Computed values

Task: estimate the transition-state theory on PBEsol with r2SCAN+rVV10's prefactor result for a single zirconium adatom at a close-packed step of Ir(100) (remark: the same calculation in r2SCAN+rVV10 missed its lab check on barriers).
Answer: k_hop,down per path (T = 25 °C) 1.4e-18 s⁻¹, k_hop,down per path (T = 100 °C) 1.7e-12 s⁻¹, k_hop,down per path (T = 250 °C) 1.4e-05 s⁻¹ and k_hop,down per path (T = 400 °C) 0.10 s⁻¹

Task: estimate the transition-state theory on r2SCAN+rVV10 result for a single indium adatom at a close-packed step of Au(100) (remark: this method missed its lab check on barriers).
Answer: k_hop,down per path (T = 25 °C) 2500 s⁻¹, k_hop,down per path (T = 100 °C) 160000 s⁻¹, k_hop,down per path (T = 250 °C) 1.8e+07 s⁻¹ and k_hop,down per path (T = 400 °C) 2.6e+08 s⁻¹

Task: estimate the transition-state theory on PBEsol with r2SCAN+rVV10's prefactor result for a single Al adatom at a B step (with a triangular microfacet), with Ni in every second site of its edge, of Al(111) (remark: the same calculation in r2SCAN+rVV10 missed its lab check on barriers; a lower route may have been missed; the adatom is metastable, as it's lower once it enters or rearranges the surface; probably depends on the cell's size; the clean slab's structure differs between functionals; the added element's arrangement is assumed; only a scale, as the barrier is under 3 kT).
Answer: k_hop,down per path (T = 25 °C) 6.4e+11 s⁻¹, k_hop,down per path (T = 100 °C) 9.1e+11 s⁻¹, k_hop,down per path (T = 250 °C) 1.3e+12 s⁻¹ and k_hop,down per path (T = 400 °C) 1.7e+12 s⁻¹